{"formula": "cubic ZrGe", "sg": "Fm-3m, no. 225", "xc": "r²SCAN", "crystallographic density D_x [g cm⁻³]": 6.65, "atomisation energy per atom [eV/atom]": 5.64, "DOS at the Fermi level [per eV per atom]": 0.198}
{"formula": "trigonal Zr4CuAl7(11-22) surface", "sg": "P-3m1, no. 164", "xc": "r²SCAN", "vacuum work function [eV]": 4.03}
{"formula": "cubic Hf3ZrN4", "sg": "Pm-3m, no. 221", "xc": "r²SCAN", "weighted surface energy of the Wulff shape [J/m^2]": 1.73, "dominant facet family's share of the equilibrium crystal shape (ECS) area [%]": 88, "ECS flatness": 1, "crystal elongation from the Wulff construction": 1, "5 nm particle formation energy [eV/atom]": -1.713}
{"formula": "monoclinic LaNbO4", "sg": "C2/c, no. 15", "xc": "r²SCAN+rVV10", "bulk modulus [GPa]": 136}
{"formula": "monoclinic ScGa3O6", "sg": "Cm, no. 8", "xc": "HSE06", "computed E_gap [eV]": 4.57}
{"formula": "orthorhombic BiFeO3(101) surface", "sg": "Pcca, no. 54", "case": "slab: large", "xc": "the study of adsorption in HSE06 (starting from r²SCAN's structures)", "E_ads of OH (HSE06) [eV]": 1.41}
{"formula": "tetragonal Ca3Al2Te2O12", "sg": "I41/acd, no. 142", "xc": "HSE06", "computed E_g^dir [eV]": 4.83}
{"formula": "Sr3V2O7(O2)", "sg": "Cm", "xc": "r²SCAN", "E_form [eV/atom]": -2.83}
{"formula": "tetragonal Cu2Ga2Si3P4Se4", "sg": "P-4, no. 81", "xc": "HSE06", "mean atomic volume [Å3/atom]": 20.5}
{"formula": "LiCa2Mg12Ni4AlO20", "sg": "Cm", "xc": "r²SCAN+U+rVV10", "bulk modulus [GPa]": 169}
{"formula": "tetragonal ZnBe3Se4", "sg": "I-42m, no. 121", "xc": "r²SCAN+rVV10", "mean atomic volume [Å3/atom]": 18.3}
{"formula": "tetragonal VCr4", "sg": "I4/m, no. 87", "xc": "r²SCAN", "E_form [eV/atom]": 0.02}
{"formula": "tetragonal SrAl2ThO6", "sg": "P4/mmm, no. 123", "xc": "r²SCAN", "computed E_gap [eV]": 4.58}
{"formula": "rhombohedral Pt2BP7F24(01-11) surface", "sg": "R3m, no. 160", "xc": "r²SCAN+rVV10", "γ_surf [J/m^2]": 0.11}
{"formula": "NaV2O5", "sg": "C2/m", "xc": "r²SCAN", "bulk modulus [GPa]": 56}
{"formula": "tetragonal CsAl6O2N5", "sg": "I-42m, no. 121", "xc": "r²SCAN+rVV10", "crystallographic density D_x [g cm⁻³]": 3.64, "atomisation energy per atom [eV/atom]": 5.68}